According to rev-vdW-DF2, the transition state for diffusion of B into the Mo(100) surface (1.3 B atoms/nm², between its most stable site up to 2.15 Å deep and that 2.15 to 4.3 Å deep) has a maximum displacement of the host atoms of 1.17 angstrom and a strain energy in the host matrix of 3.29 eV.